Computed values

1. hexagonal Ti-Pd-Al compound TiPdAl (space group No. 194): EAM (force field) wavenumber of the lowest-lying optical phonon at the Brillouin zone centre (negative if imaginary) -31.53 1/cm